rev-vdW-DF2 predicts that CH<sub>3</sub>C(O)CHCCH* on Mo(321) has a shortest bond from adsorbate C to surface Mo of 2.19 Å, a shortest bond from adsorbate O to surface Mo of 2.12 Å, a longest C-C bond length within the adsorbate of 1.49 Å and a C-O bond length within the adsorbate of 1.37 Å.